| Crystal | Symmetry | Functional | Result |
|---|---|---|---|
| V2MnRh | P4/mmm | DFT (r2SCAN) | Mn quadrupolar coupling constant CQ (absolute value) 4.67 MHz; highest-frequency Mn NQR line 1.40 MHz; Rh-site Vzz 0.15 ×10²¹ V/m²; electric field gradient asymmetry η at the rhodium nucleus 0.00 |
| Ta5Fe6Al | Immm | DFT (r2SCAN) | Drude plasma frequency 2.57 eV; r.m.s. Fermi speed 2.35 ×10⁵ m/s; ρ0λ product 18.9 ×10⁻¹⁶ Ω m²; smallest principal plasma frequency 2.33 eV; Drude plasma energy (maximum over directions) 2.68 eV; figure of merit ρλ along the optimal transport axis 17.4 ×10⁻¹⁶ Ω m² |
| orthorhombic CsMnPO4 | Pna2_1 | r2SCAN+U | formation energy from the elements -2.49 eV atom⁻¹ |
| rhombohedral Co2ScSnO6 | R3 | r2SCAN+U | Bader partial charge averaged over Co sites 1.46 e; Bader partial charge averaged over Sc sites 2.12 e; Bader partial charge averaged over Sn sites 2.56 e; Bader partial charge averaged over O sites -1.27 e |